DFT results

## α-Sr2VO4 [I4/mmm], +1% biaxial strain in the (001) plane
optB88-vdW results
net magnetic moment: 0.12 μB per atom

## Mn2ScSi2 [I4/mmm, no. 139]
DFT (PBEsol) results
remark: doubtful: it relaxed to a cell whose proportions differ from the given one's by over 8%
net magnetic moment: 0.67 μB per atom

## Ti2WS5Te [P3m1, no. 156], lattice parameters set to WMo2S5Te values
DFT (LDA) results
net magnetic moment: 0.04 μB per atom

## Fe2CrCSn [P4/mmm, no. 123]
DFT (PBEsol) results
net magnetic moment: 0.58 μB per atom

## Ag3CrSe4 [P-43m, no. 215]
DFT (PBEsol) results
net magnetic moment: 0.14 μB per atom

## TaV2MoO6 [R3]
vdW-DF-cx results
remark: doubtful: it relaxed to a cell whose proportions differ from the given one's by over 8%
net magnetic moment: 0.30 μB per atom

## NiGa2Se4 [P-42m]
WC results
net magnetic moment: 0.25 μB per atom

## Fe5S4 [I4/m]
hybrid DFT (HSE06) results
net magnetic moment: 2.00 μB per atom

## Ir6FeNb [P-6m2, no. 187]
GAM results
remark: not the ground state
net magnetic moment: 0.44 μB per atom

## AlTiO3 [R-3, no. 148], +0.5% equibiaxial strain in (0001)
r2SCAN+D3(BJ)-ATM results
net magnetic moment: 0.20 μB per atom

## CrMo2Os6Si3 [Immm], on the lattice of CrMo2Fe6Si3
DFT (LDA) results
net magnetic moment: 0.09 μB per atom

## SnMnSr2O6 [I4/m, no. 87], +2.4% (001) biaxial strain, out-of-plane dimension fixed
LDA+U results
net magnetic moment: 0.30 μB per atom